Computed values

crystal, symmetry, case, theory, remark, formation energy [eV]
Fe₆MgGe₆, P6/mmm, "neutral Ge monovacancy (site 2 of 3), 39-atom supercell, elemental reference states", LDA, doubtful: it includes the strain energy of another functional's geometry, 2.29
Ba2Ta5O9, P4/mmm, "neutral Ba vacancy, 32-atom cell, from the pure elements", r2SCAN, -, 3.12